Simulation summary

HSE06-D3//r2SCAN+rVV10 gives Br2 adsorbed on bare monoclinic ZrO2(-111) (coverage 0.75 per nm², intact) (remark: not checked against measurements; at best metastable, as a reacted form is lower in r2SCAN+rVV10) an E_ads (negative for stable adsorption) of -0.89 eV. rev-vdW-DF2//r2SCAN+rVV10 gives Cl2/GaN(0001) with OH and H2O on the top-layer Ga atoms in a 3:1 ratio (associative (non-dissociative) adsorption at 0.95 nm⁻²) (remark: not checked against measurements; the slab has an unscreened polarization field; the surface is metastable, as it has a lower form) an E_ads (negative for stable adsorption) of -0.42 eV. optB88-vdW//rev-vdW-DF2 gives SiH(CH3)3(ads) on Ru(0001) with an initial acetylacetonate coverage of 2.5 per nm² (1.59 nm² cell, acac: acetylacetonate) (remark: the same calculation in rev-vdW-DF2 missed its lab check on clean surfaces) an adsorption energy (negative values indicate binding) of -0.66 eV. r2SCAN+rVV10//rev-vdW-DF2 predicts that N2* on CH2CHCHCH2-precovered Mo(110), 1.8 CH2CHCHCH2 nm⁻² (surface cell area 1.12 nm²) (remark: the same calculation in rev-vdW-DF2 missed its lab check on clean surfaces; the layer has a lower arrangement that the search missed) has an adsorption energy (negative values indicate binding) of -1.79 eV and a weakening of adsorption relative to the clean surface (positive if weaker) of 0.01 eV. rev-vdW-DF2 gives atomic F adsorbed on Si-terminated Mo3Si(110) precovered with 14.8 F per nm² (1.35 nm² cell) (remark: this method missed its lab check on clean surfaces; the surface itself rearranges; the layer has a lower arrangement that the search missed; may include a further rebuilding of the surface) an adsorption energy (negative values indicate binding) of -4.62 eV. RPBE//rev-vdW-DF2 predicts that SiH3N(CH3)2 adsorbed on Ni-terminated δ-Ni2Si(100) (axes b < a < c) precovered with 22.9 Ni per nm² (surface cell area 1.05 nm²) (remark: the same calculation in rev-vdW-DF2 missed its lab check on clean surfaces; a pose with a barely broken bond is lower; an adsorbed state may be short-lived; it may split as it lands) has an adsorption energy (negative values indicate binding) of -0.86 eV. RPBE-D3//r2SCAN+rVV10 gives pyridine adsorbed on bare diamond(100), with symmetric dimers (2×1) (associative (non-dissociative) adsorption at 0.99 nm⁻²) (remark: the same calculation in r2SCAN+rVV10 missed its lab check) an E_ads (negative for stable adsorption) of -5.30 eV. r2SCAN+rVV10//rev-vdW-DF2 gives SiHCl3 adsorbed on Ru/Si-terminated CsCl-type RuSi(110) precovered with 3.1 PF3 per nm² (surface cell area 0.97 nm²) (remark: the same calculation in rev-vdW-DF2 missed its lab check on clean surfaces) an adsorption energy (negative values indicate binding) of -0.51 eV. r2SCAN+rVV10//rev-vdW-DF2 predicts that SiH2Cl2 adsorbed on Si-terminated PtSi(011) (axes b < a < c) precovered with 3.8 CH3 per nm² (surface cell area 1.58 nm²) (remark: the same calculation in rev-vdW-DF2 missed its lab check on clean surfaces) has an adsorption energy (negative values indicate binding) of -0.45 eV and a weakening of adsorption relative to the clean surface (positive if weaker) of -0.05 eV. rev-vdW-DF2//r2SCAN+rVV10 gives W(CO)6 on an initially clean (110) surface of In0.5Ga0.5As (associative (non-dissociative) adsorption at 0.69 nm⁻²) (remark: the same calculation in r2SCAN+rVV10 missed its lab check; the alloy is an ordered stand-in) an E_ads (negative for stable adsorption) of -0.42 eV. rev-vdW-DF2//r2SCAN+rVV10 gives AlMe2(OiPr) adsorbed on fluorinated anatase TiO2(101), with 5.2 terminal F and 5.2 bridging F per nm² (coverage 0.86 per nm², intact) (remark: not checked against measurements; counts from the monomer, though the vapour can be largely dimers) an E_ads (negative for stable adsorption) of -1.43 eV. RPBE//rev-vdW-DF2 gives Co(acac)2 adsorbed on Si-terminated CoSi2(111) precovered with 4.0 CH3 per nm² (1.49 nm² cell, acac: acetylacetonate) (remark: the same calculation in rev-vdW-DF2 missed its lab check on clean surfaces; the surface itself rearranges) an adsorption energy (negative values indicate binding) of 1.58 eV. ωB97M-V//r2SCAN+rVV10 predicts that H2O2 on the pristine bixbyite Y2O3 (111) surface (associative (non-dissociative) adsorption at 0.52 nm⁻²) (remark: at best metastable, as a reacted form is lower in r2SCAN+rVV10) has an E_ads (negative for stable adsorption) of -1.32 eV. optB88-vdW//rev-vdW-DF2 gives Mo((CH3)3CN)2(N(CH3)2)2 adsorbed on Si-terminated tetragonal MoSi2(112) precovered with 4.8 CH3 per nm² (surface cell area 1.65 nm²) (remark: the same calculation in rev-vdW-DF2 missed its lab check on clean surfaces) an adsorption energy (negative values indicate binding) of -0.86 eV. r2SCAN+rVV10//rev-vdW-DF2 gives Ir(Me-amd)(CO)2 adsorbed on Ir(111) precovered with 1.9 Me-amd per nm² (1.61 nm² cell, Me-amd: N,N'-dimethylacetamidinate) (remark: the same calculation in rev-vdW-DF2 missed its lab check on clean surfaces) an adsorption energy (negative values indicate binding) of -3.77 eV and a weakening of adsorption relative to the clean surface (positive if weaker) of 0.19 eV. rev-vdW-DF2 predicts that RuCl2(CO)3 adsorbed on the Al/Ru termination of RuAl(110) (remark: this method missed its lab check) has an adsorption energy (negative values indicate binding) of -4.90 eV and a formation energy relative to Ru(s), CH4(g), H2O(g), HCl(g) and H2(g) of 1.13 eV.